Computed values

Crystal	System	Theory	Remark	Result
non-crystalline SiO2 carrying 4.1 OH per nm² of surface	O atom (in a molecule with no bond to the surface; bonded to C; accepting 2 H bonds from O) of intact adsorbed acetone, coverage 0.69 per nm²	PBEsol ΔSCF on r2SCAN+rVV10 geometries	its lab check passed, but had no case like this; one small patch, and a learned potential made the glass; the surface is metastable, as it has a lower form; at best metastable, as a reacted form is lower	core-level O 1s binding energy (from the vacuum level of the adsorbate-free surface, calibrated to one measured line) 538.60 eV; core-level O 1s binding-energy shift (relative to the substrate's own line) 0.44 eV
bare monoclinic HfO2(-111)	O atom (in ClMoO2; bonded to Mo, and to Hf of the surface; O-Mo 1.76 Å, O-surface Hf 2.29 Å) of the adsorbed product of the step MoO2Cl2 → MoO2Cl* + Cl*, coverage 0.76 per nm²	HSE06 ΔSCF on r2SCAN+rVV10 geometries	its lab check passed, but had no case like this; the product may have lower forms	core-level O 1s binding energy (from the vacuum level of the adsorbate-free surface, calibrated to one measured line) 536.61 eV; core-level O 1s binding-energy shift (relative to the substrate's own line) 1.12 eV
amorphous Al2O3 with 7.2 OH per nm²	surface O atom (bonded to Al, and to C of the adsorbate; accepting an H bond from O; 0.7 Å below the adsorbate-free surface's top heavy atom) beside reacted MeCHO (bonded to the surface, from which H2O came loose), coverage 0.90 per nm²	HSE06 ΔSCF on r2SCAN+rVV10 geometries	one small patch, and a learned potential made the glass; the surface is metastable, as it has a lower form; other products may be lower	core-level O 1s binding energy (from the vacuum level of the adsorbate-free surface, calibrated to one measured line) 536.38 eV; core-level O 1s binding-energy shift (relative to the substrate's own line) 0.39 eV
clean (10-10)-oriented AlN surface	O atom (in C3H7O; bonded to C, and to Al of the surface) of reacted iPrOH (split into C3H7O (on Al) and H (on N)), coverage 1.08 per nm²	r2SCAN ΔSCF on r2SCAN+rVV10 geometries	its lab check passed, but had no case like this; other products may be lower	core-level O 1s binding energy (from the vacuum level of the adsorbate-free surface, calibrated to one measured line) 535.43 eV
hydroxylated wurtzite ZnO(0001) (5.6 bridging OH/nm²)	surface O atom (bonded to 2 H and Zn; donating an H bond to F, donating an H bond to O; 0.6 Å above the adsorbate-free surface's top heavy atom) beside reacted HF (split into F (on Zn) and H (on O)), coverage 0.92 per nm²	r2SCAN ΔSCF on r2SCAN+rVV10 geometries	its lab check passed, but had no case like this; the slab has an unscreened polarization field; the slab's own field lowers the top's lines by roughly 0.2 eV against the substrate's; other products may be lower	core-level O 1s binding energy (from the vacuum level of the adsorbate-free surface, calibrated to one measured line) 535.84 eV; core-level O 1s binding-energy shift (relative to the substrate's own line) 2.56 eV; initial-state part of the O 1s shift (relative to the substrate's own line) 0.74 eV